DFT results

Calculations on Rh migration by the interstitial mechanism in Ta (Im-3m) with DFT-r2SCAN (remark: not checked against measurements; activation energies built on it missed their lab check) yield a migration barrier (along [010]) of 0.05 eV and a migration barrier (in all three dimensions) of 0.07 eV.
Calculations on rhodium diffusion via vacancies in tantalum(III) nitride (TaN) (P-6m2) (replacing tantalum, with a tantalum-site vacancy as its partner) with RPBE on r²SCAN geometries (remark: not checked against measurements; activation energies built on it missed their lab check) yield a migration barrier (within the (001) plane) of 3.44 eV, a upper bound on the migration barrier (in all three dimensions) of 4.09 eV and a top of the highest hop in which the guest moves (above the lowest guest-vacancy pair) of 2.88 eV.
Calculations on Sb migration by the vacancy mechanism in RuSi (Pm-3m) (starting from Sb on Ru's site and a vacancy of Ru, whose lowest pair has Sb moved to Si's site) with DFT-r2SCAN (remark: not checked against measurements; an upper bound; activation energies built on it missed their lab check) yield a migration barrier (in all three dimensions) of 3.21 eV and a top of the highest hop in which the guest moves (above the lowest guest-vacancy pair) of 1.16 eV.
With DFT-PBEsol, we obtain for diffusion of the pair of substitutional C and a vacancy on Si sites along the coincidence interface of C54 TiSi2(001) with Si-terminated 3C-SiC(111) (surface unit cell ratio 3:7, rotation angle 10.7°, SiC strain 1.6% and 1%, axis convention a < b < c) (remark: the same calculation in r2SCAN missed its lab check; an idealized interface) a migration barrier (along [110]) of 1.79 eV, a migration barrier (in the plane, perpendicular to [110]) of 1.79 eV, a migration barrier in the easiest direction minus the bulk's of 0.57 eV and a migration barrier in the easiest direction minus the bulk's, plus the segregation energy of -2.28 eV.
With DFT-r2SCAN, we obtain for Li migration by the interstitial mechanism in NbSi2 (P6222) (remark: not checked against measurements) a migration barrier (along [100]) of 1.12 eV, a migration barrier (in all three dimensions) of 1.48 eV and a solution energy at the highest saddle (against bulk Li) of 3.50 eV.
With RPBE, we obtain for diffusion of the pair of substitutional Al and a vacancy on Si sites along the (011) twin boundary in MnP-type NiSi (remark: not checked against measurements) a migration barrier (along [100]) of 1.25 eV, a migration barrier (along [01-1]) of 1.25 eV, a migration barrier in the easiest direction minus the bulk's of -0.09 eV and a migration barrier in the easiest direction minus the bulk's, plus the segregation energy of -0.35 eV.
With DFT-HSE06, we obtain for Au migration by the interstitial mechanism in cubic Y2O3 (Ia-3) (path: the lowest for long-range travel, charge +1) (remark: not checked against measurements) a migration barrier of 0.67 eV, a migration volume (positive if pressure raises the barrier) of -1.7 Å³, a slope of the migration barrier with tensile biaxial strain in the (001) plane (minimum over orientations) of -9 meV/%, a slope of the migration barrier with tensile biaxial strain in the (001) plane (maximum over orientations) of 46 meV/%, a slope of the migration barrier with tensile strain under uniaxial stress along [110] (minimum over orientations) of -23 meV/% and a slope of the migration barrier with tensile strain under uniaxial stress along [110] (maximum over orientations) of 44 meV/%.
Calculations on potassium diffusion via vacancies in titanium disilicide (TiSi2) (Cmcm) (on the Si site, paired with a V_Si, axes a < c < b) with PBEsol on r²SCAN geometries (remark: not checked against measurements; activation energies built on it missed their lab check) yield a migration barrier (along [100]) of 2.02 eV, a upper bound on the migration barrier (within the (010) plane) of 2.21 eV, a upper bound on the migration barrier (in all three dimensions) of 3.39 eV and a top of the highest hop in which the guest moves (above the lowest guest-vacancy pair) of 2.02 eV.
Calculations on Nb migration by the vacancy mechanism in NiAl (Pm-3m) (on Ni's site, paired with a vacancy of Ni) with optB86b-vdW on r²SCAN geometries (remark: not checked against measurements; an upper bound; activation energies built on it missed their lab check) yield a migration barrier (in all three dimensions) of 2.50 eV and a top of the highest hop in which the guest moves (above the lowest guest-vacancy pair) of 1.53 eV.
Calculations on Cd migration by the interstitial mechanism in RhSi (Pnma) (axes b < a < c) with PBEsol on r²SCAN geometries (remark: not checked against measurements) yield a migration barrier (along [010]) of 1.52 eV, a migration barrier (within the (100) plane) of 1.71 eV, a migration barrier (in all three dimensions) of 1.92 eV and a solution energy at the highest saddle (against bulk Cd) of 5.75 eV.
Calculations on In(i) diffusion in TiAlN2 (I4_1/amd) (chemically ordered alloy) with PBEsol on r²SCAN geometries (remark: not checked against measurements) yield a migration barrier (in all three dimensions) of 2.87 eV and a solution energy at the highest saddle (against bulk In) of 15.33 eV.
With DFT-r2SCAN, we obtain for beryllium diffusion via vacancies in ScAl (Pm-3m) (replacing scandium, with a scandium-site vacancy as its partner) (remark: not checked against measurements; the whole cell distorts, so it may depend on the cell's size; an upper bound; activation energies built on it missed their lab check) a migration barrier (in all three dimensions) of 1.67 eV and a top of the highest hop in which the guest moves (above the lowest guest-vacancy pair) of 1.30 eV.
Calculations on diffusion of the pair of substitutional Cl and a vacancy on Si sites along the Σ5 (210)[001] symmetric tilt grain boundary in fluorite NiSi2 with RPBE (remark: not checked against measurements) yield a migration barrier (along [001]) of 2.06 eV, a migration barrier (along [1-20]) of 2.06 eV, a migration barrier in the easiest direction minus the bulk's of 0.51 eV and a migration barrier in the easiest direction minus the bulk's, plus the segregation energy of -0.77 eV.
With PBEsol on r²SCAN geometries, we obtain for antimony diffusion via vacancies in Ru2Al3 (I4/mmm) (replacing aluminum, with an aluminum-site vacancy as its partner) (remark: not checked against measurements; an upper bound; activation energies built on it missed their lab check) a migration barrier (within the (001) plane) of 1.61 eV, a upper bound on the migration barrier (in all three dimensions) of 3.97 eV and a top of the highest hop in which the guest moves (above the lowest guest-vacancy pair) of 1.38 eV.
With DFT-r2SCAN, we obtain for niobium diffusion via vacancies in IrAl (Pm-3m) (replacing aluminum, with an aluminum-site vacancy as its partner) (remark: not checked against measurements; the ideal crystal is unstable in this method; activation energies built on it missed their lab check) a migration barrier (in all three dimensions) of 3.64 eV and a top of the highest hop in which the guest moves (above the lowest guest-vacancy pair) of 3.64 eV.
Calculations on Y migration by the vacancy mechanism in Ti2AlC (P63/mmc) (on Al's site, paired with a vacancy of Al) with optB86b-vdW on r²SCAN geometries (remark: not checked against measurements; activation energies built on it missed their lab check) yield a migration barrier (within the (001) plane) of 0.81 eV and a top of the highest hop in which the guest moves (above the lowest guest-vacancy pair) of 0.37 eV.